Calculated properties

DFT-r2SCAN predicts that AlY3S6 (Cmc2_1) has an elastic modulus c44 of 25.3 GPa, an elastic modulus c55 of 27.1 GPa and an elastic modulus c66 of 24.8 GPa.
r2SCAN+rVV10 predicts that Y6GeTe3Se2 (C2/m) has an elastic modulus c46 of 23.5 GPa.
r2SCAN+rVV10 gives Te3Se (Im-3m) an elastic modulus c11 of 102 GPa, an elastic modulus c12 of 42.0 GPa and an elastic modulus c44 of 2.4 GPa.
r2SCAN+rVV10 predicts that C12H14N4S2 (P-1) has an elastic modulus c45 of -3.3 GPa, an elastic modulus c46 of 0.8 GPa and an elastic modulus c56 of -2.0 GPa.
r2SCAN+rVV10 predicts that MgLaCa2N (P4/mmm) has an elastic modulus c11 of 72.0 GPa, an elastic modulus c12 of 25.6 GPa, an elastic modulus c13 of 33.8 GPa, an elastic modulus c33 of 122 GPa, an elastic modulus c44 of 40.8 GPa and an elastic modulus c66 of 28.7 GPa.
r2SCAN+rVV10 gives In4As3S (I-42m) an elastic modulus c11 of 67.5 GPa, an elastic modulus c12 of 46.6 GPa, an elastic modulus c13 of 45.7 GPa, an elastic modulus c33 of 66.1 GPa, an elastic modulus c44 of 13.2 GPa and an elastic modulus c66 of 13.6 GPa.
r2SCAN+rVV10 gives La2SeS2 (Cmc2_1) an elastic modulus c44 of 32.5 GPa, an elastic modulus c55 of 29.0 GPa and an elastic modulus c66 of 31.1 GPa.
DFT-r2SCAN predicts that γ′-V2O5 has an elastic modulus c44 of 21.8 GPa, an elastic modulus c55 of 25.7 GPa and an elastic modulus c66 of 20.5 GPa.